{"formula": "Al4Se3S", "sg": "P3m1", "xc": "PET-OMAD-S+D3(BJ) (machine-learned potential)", "lowest optical-branch frequency at the BZ center (negative for an imaginary mode) [cm^-1]": -35.23}
{"formula": "MnFe4Co2", "sg": "Fmm2", "xc": "MEAM (force field)", "lowest optical-branch frequency at the BZ center (negative for an imaginary mode) [cm^-1]": 37.27}
{"formula": "La₂O₇Ti₂ pyrochlore", "case": "+2% biaxial strain in the (001) plane", "xc": "DFT-r2SCAN", "lowest optical-branch frequency at the BZ center (negative for an imaginary mode) [cm^-1]": -176.8}
{"formula": "monoclinic SnTe₂Zn", "sg": "Cm, monoclinic", "xc": "DFT-PBEsol", "lowest optical-branch frequency at the BZ center (negative for an imaginary mode) [cm^-1]": 55.88}
{"formula": "tetragonal C₁₄GeSn", "sg": "P-4m2, tetragonal", "xc": "GFN1-xTB (tight binding)", "lowest optical-branch frequency at the BZ center (negative for an imaginary mode) [cm^-1]": 189.4}
{"formula": "hcp Ni", "sg": "P6₃/mmc, hexagonal", "xc": "DFT-PBEsol", "lowest optical-branch frequency at the BZ center (negative for an imaginary mode) [cm^-1]": 142.2}
{"formula": "rhombohedral P₂PbRu", "sg": "R3m, rhombohedral", "xc": "PET-OMat-S (machine-learned potential)", "lowest optical-branch frequency at the BZ center (negative for an imaginary mode) [cm^-1]": 41.46}
{"formula": "tetragonal GeSi₉", "sg": "I-4, tetragonal", "xc": "PET-OMat-S (machine-learned potential)", "lowest optical-branch frequency at the BZ center (negative for an imaginary mode) [cm^-1]": 153.8}
{"formula": "tetragonal AgNaSe", "sg": "P4/nmm, tetragonal", "case": "-0.75% biaxial strain in the (001) plane", "xc": "DFT (LDA)", "lowest optical-branch frequency at the BZ center (negative for an imaginary mode) [cm^-1]": 52.56}
{"formula": "fluorite-type CoSi₂", "case": "+2% biaxial strain in the (001) plane, other dimensions held", "xc": "SevenNet-l3i5 (machine-learned potential)", "lowest optical-branch frequency at the BZ center (negative for an imaginary mode) [cm^-1]": 245.6}
{"formula": "hexagonal AsZr₃", "sg": "P6₃/mmc, hexagonal", "xc": "PET-OMAD-S (machine-learned potential)", "lowest optical-branch frequency at the BZ center (negative for an imaginary mode) [cm^-1]": 13.36}
{"formula": "GaI3", "case": "sheet, on the lattice of InI3", "xc": "PET-OMAD-S (machine-learned potential)", "lowest optical-branch frequency at the BZ center (negative for an imaginary mode) [cm^-1]": 36.11}
{"formula": "hexagonal close-packed Cd", "case": "+2% biaxial strain in the (0001) plane", "xc": "DFT-PBE", "lowest optical-branch frequency at the BZ center (negative for an imaginary mode) [cm^-1]": 34.02}
{"formula": "cubic Ba₂O₆TiZr", "sg": "Fm-3m, cubic", "case": "-2% biaxial strain in the (001) plane", "xc": "rigid-ion Morse (force field)", "lowest optical-branch frequency at the BZ center (negative for an imaginary mode) [cm^-1]": 121.3}
{"formula": "trigonal AlInPSb", "sg": "P3m1, trigonal", "xc": "DFT (LDA)", "lowest optical-branch frequency at the BZ center (negative for an imaginary mode) [cm^-1]": 47.36}
{"formula": "tetragonal MoO₆W", "sg": "P4mm, tetragonal", "xc": "DFT-PBEsol", "lowest optical-branch frequency at the BZ center (negative for an imaginary mode) [cm^-1]": -129.1}
{"formula": "tetragonal BrClLi₆O₂", "sg": "P4/mmm, tetragonal", "case": "+2% biaxial strain in the (001) plane, other dimensions held", "xc": "DFT-r2SCAN", "lowest optical-branch frequency at the BZ center (negative for an imaginary mode) [cm^-1]": 103.4}
{"formula": "orthorhombic As₄Ca₃SrZn₂", "sg": "Amm2, orthorhombic", "xc": "PET-MAD-S 1.6 (machine-learned potential)", "lowest optical-branch frequency at the BZ center (negative for an imaginary mode) [cm^-1]": 45.54}
{"formula": "orthorhombic AgCuS", "sg": "Cmcm, orthorhombic", "xc": "PET-OMat-S (machine-learned potential)", "lowest optical-branch frequency at the BZ center (negative for an imaginary mode) [cm^-1]": 34.13}
{"formula": "tetragonal GeSi₆Sn", "sg": "P-42m, tetragonal", "xc": "DFT-PBE", "lowest optical-branch frequency at the BZ center (negative for an imaginary mode) [cm^-1]": 82.17}
{"formula": "orthorhombic AuIn₃", "sg": "Immm, orthorhombic", "xc": "DFT-PBEsol", "lowest optical-branch frequency at the BZ center (negative for an imaginary mode) [cm^-1]": 17.26}
{"formula": "InGaPSb", "sg": "P3m1", "case": "at 6 GPa", "xc": "PBE+D3(BJ)", "lowest optical-branch frequency at the BZ center (negative for an imaginary mode) [cm^-1]": 33.11}
{"formula": "rhombohedral Al₅AsP₄", "sg": "R3m, rhombohedral", "xc": "PET-MAD-S 1.6 (machine-learned potential)", "lowest optical-branch frequency at the BZ center (negative for an imaginary mode) [cm^-1]": 64.05}
{"formula": "MgZnO2", "sg": "P-3m1", "case": "-2.4% uniaxial strain along [11-20]", "xc": "DFT-r2SCAN", "lowest optical-branch frequency at the BZ center (negative for an imaginary mode) [cm^-1]": 81.48}